DFT results

compound; case; functional; remark; result
gas-phase reaction SnH3(NEt2) → SnH4 + EtN=CHMe; -; ωB97M(2)//PBE0-D3(BJ); not checked against measurements; reaction enthalpy ΔHr at T = 298 K 59.2 kJ/mol
gas-phase oxidative addition CoCp(CO) + Si2H6 → Co(SiH3)2Cp(CO); -; PBE0-D3(BJ)//ωB97X-D3(BJ); the same calculation in ωB97M-V missed its lab check on transition metals' reaction enthalpies; enthalpy change of the reaction at 298 K -107.9 kJ/mol
homogeneous gas reaction in which WOF₄ and AlH(CH₃)₂ swap ligands to yield WH(O)F₃ and Al(CH₃)₂F; -; PW6B95-D3(BJ)//ωB97X-D3(BJ); not checked against measurements; enthalpy change of the reaction at 298 K -63.2 kJ/mol
silyl-transfer reaction Rh(CH₂CHCH₂)₃ + SiH₄ → Rh(CH₂CHCH₂)₂(SiH₃) + CH₃CHCH₂ in the gas phase; -; PW6B95-D3(BJ)//ωB97X-D3(BJ); not checked against measurements; enthalpy change of the reaction at 298 K -57.1 kJ/mol
gas-phase reaction WBr4 + SiH4 → WHBr3 + SiH3Br; -; r2SCAN-D4//PBE0-D3(BJ); not checked against measurements; reaction enthalpy ΔHr at T = 298 K 42.2 kJ/mol
the gas-phase ligand exchange WF6 + SiCl4 → WClF5 + SiCl3F; -; PW6B95-D3(BJ)//ωB97X-D3(BJ); not checked against measurements; enthalpy change of the reaction at 298 K -16.4 kJ/mol
gas-phase reaction GaH2Me → GaH + CH4; -; ωB97M-V//PBE0-D3(BJ); not checked against measurements; "reaction enthalpy ΔHr at T = 298 K 42.4 kJ/mol; reaction free energy at 298 K and 1 bar 8 kJ/mol; reaction free energy at 500 K and 1 bar -16 kJ/mol; reaction free energy at 700 K and 1 bar -39 kJ/mol"
gas-phase oxidative addition Rh(C2H4)(acac) + HCl → RhH(C2H4)(acac)Cl; acac: acetylacetonate; r2SCAN-D4//ωB97X-D3(BJ); "the same calculation in ωB97M-V missed its lab check on transition metals' reaction enthalpies; a species has a lower, rearranged form"; enthalpy change of the reaction at 298 K -146.2 kJ/mol
vapor-phase conversion of Rh(CH₂CHCH₂)(CO)₂ into RhH₂(CH₂CHCH₂)(CO)₂ via H₂ oxidative addition; -; r2SCAN-D4//ωB97X-D3(BJ); "the same calculation in ωB97M-V missed its lab check on transition metals' reaction enthalpies; a species has a lower, rearranged form"; enthalpy change of the reaction at 298 K 24.0 kJ/mol
gas-phase reaction GaBr3 + H2S → GaBr2(SH) + HBr; -; CCSD(T)//PBE0-D3(BJ); not checked against measurements; reaction enthalpy ΔHr at T = 298 K 27.6 kJ/mol
homogeneous gas reaction in which SiHCl₃ and Zn(C₂H₅)₂ swap ligands to yield SiHCl₂CH₂CH₃ and Zn(C₂H₅)Cl; -; CCSD(T)//ωB97X-D3(BJ); not checked against measurements; enthalpy change of the reaction at 298 K -87.3 kJ/mol
gas-phase reaction Rh(EtCp)(CO)2 + NH3 → Rh(NH2)(CO)2 + EtCpH; -; r2SCAN-D4//PBE0-D3(BJ); not checked against measurements; reaction enthalpy ΔHr at T = 298 K 174.1 kJ/mol
the gas-phase reaction ZnH(NEt2) → ZnH2 + EtN=CHMe; -; PBE0-D3(BJ); not checked against measurements; "reaction enthalpy ΔHr at T = 298 K 104.9 kJ/mol; reaction entropy at 298 K and 1 bar 154 J/(mol K)"
gas-phase reaction InH2(iBu) → InH + isobutane; -; PBE0-D3(BJ); not checked against measurements; "reaction enthalpy ΔHr at T = 298 K -21.9 kJ/mol; reaction entropy at 298 K and 1 bar 125 J/(mol K)"
gas-phase reaction Ru(EtCp)Me(CO)2 + NH3 → RuMe(NH2)(CO)2 + EtCpH; -; ωB97M(2)//PBE0-D3(BJ); not checked against measurements; reaction enthalpy ΔHr at T = 298 K 242.2 kJ/mol
the gas-phase reaction Rh(EtCp)(cod) → Rh(cod) + EtCp; cod: 1,5-cyclooctadiene; r2SCAN-D4//PBE0-D3(BJ); not checked against measurements; reaction enthalpy ΔrH at T = 298 K 376.9 kJ/mol
the gas-phase reaction iPr-dad → CH3CH(CH3)NCHCHNCHCH3 + CH3; iPr-dad: 1,4-diisopropyl-1,4-diazabutadiene; ωB97M(2)//PBE0-D3(BJ); -; reaction enthalpy ΔrH at T = 298 K 304.6 kJ/mol
gas-phase reaction CH3CH2CHCH2 → CH3CHCHCH2 + H; -; RPBE//PBE0-D3(BJ); not checked against measurements; reaction enthalpy ΔrH at T = 298 K 314.8 kJ/mol
gas-phase reaction Ge(NMe2)4 + H2S → Ge(NMe2)3(SH) + HNMe2; -; ωB97M-V//PBE0-D3(BJ); not checked against measurements; "reaction enthalpy ΔHr at T = 298 K -30.4 kJ/mol; reaction free energy at 298 K and 1 bar -44 kJ/mol; reaction free energy at 500 K and 1 bar -54 kJ/mol; reaction free energy at 700 K and 1 bar -64 kJ/mol"
gas-phase proton-transfer reaction TiBr₄ + CH₃OH → Ti(CH₃O)Br₃ + HBr; -; PW6B95-D3(BJ)//ωB97X-D3(BJ); the same calculation in ωB97M-V missed its lab check on transition metals' reaction enthalpies; enthalpy change of the reaction at 298 K -16.0 kJ/mol
the gas-phase reaction ScCp2Cl → ScCpCl + Cp; -; optB88-vdW//PBE0-D3(BJ); not checked against measurements; reaction enthalpy ΔrH at T = 298 K 399.7 kJ/mol
silyl-transfer reaction RuCl₄ + SiH₄ → Ru(SiH₃)Cl₃ + HCl in the gas phase; -; r2SCAN-D4//ωB97X-D3(BJ); "not checked against measurements; a ground state's spin is unsure; a species has a lower, rearranged form"; enthalpy change of the reaction at 298 K -33.7 kJ/mol
gas-phase abstraction Ru(dmpd)2 + CH3 → Ru(CH3C(CH2)CHC(CH2)CH2)(dmpd) + CH4; dmpd: 2,4-dimethylpentadienyl; r2SCAN-D4//ωB97X-D3(BJ); the same calculation in ωB97M-V missed its lab check on transition metals' reaction enthalpies; enthalpy change of the reaction at 298 K -35.9 kJ/mol
gas-phase reaction ZnH2 + HF → ZnHF + H2; -; PBE0-D3(BJ); not checked against measurements; "reaction enthalpy ΔHr at T = 298 K -67.8 kJ/mol; reaction entropy at 298 K and 1 bar -11 J/(mol K)"
RhCl(CO)₂ + HN(CH₃)₂ → Rh(N(CH₃)₂)(CO)₂ + HCl (protonolysis, gas phase); -; PBE0-D3(BJ)//ωB97X-D3(BJ); the same calculation in ωB97M-V missed its lab check on transition metals' reaction enthalpies; enthalpy change of the reaction at 298 K 63.5 kJ/mol
the gas-phase protolysis Ru(EtCp)(dmpd) + N2H4 → Ru(NH2NH)(EtCp) + Hdmpd; Hdmpd: 2,4-dimethyl-1,3-pentadiene, dmpd: 2,4-dimethylpentadienyl; PW6B95-D3(BJ)//ωB97X-D3(BJ); the same calculation in ωB97M-V missed its lab check on transition metals' reaction enthalpies; enthalpy change of the reaction at 298 K 146.3 kJ/mol
gas-phase reaction CH3CHCCCH2 → CH3CCCCH + H2; -; RPBE//PBE0-D3(BJ); not checked against measurements; reaction enthalpy ΔrH at T = 298 K 130.4 kJ/mol
the gas-phase reaction Mo(CH2CHCH2)Cp(CO)2 → Mo(CH2CHCH2)(CO)2 + Cp; -; CCSD(T)//PBE0-D3(BJ); "not checked against measurements; a ground state's spin is unsure"; reaction enthalpy ΔrH at T = 298 K 498.9 kJ/mol
the gas-phase reaction Al(CH3CH(CH2)CH3)2(N(CH3)2) → Al(CH3CH(CH2)CH3)(N(CH3)2) + CH3CH(CH2)CH3; -; r2SCAN-D4//PBE0-D3(BJ); not checked against measurements; reaction enthalpy ΔrH at T = 298 K 300.2 kJ/mol
homogeneous gas reaction in which GeCl₄ and AlH₃ swap ligands to yield GeHCl₃ and AlH₂Cl; -; r2SCAN-D4//ωB97X-D3(BJ); not checked against measurements; enthalpy change of the reaction at 298 K -106.6 kJ/mol
gas-phase reaction Zr(NMe2)3(O2CH) → ZrH(NMe2)3 + CO2; -; ωB97M(2)//PBE0-D3(BJ); not checked against measurements; reaction enthalpy ΔHr at T = 298 K 182.1 kJ/mol
homogeneous gas reaction in which WBr₅ and Si₂H₆ swap ligands to yield WHBr₄ and SiH₃SiH₂Br; -; CCSD(T)//ωB97X-D3(BJ); "not checked against measurements; strong spin-orbit coupling is left out"; enthalpy change of the reaction at 298 K -4.1 kJ/mol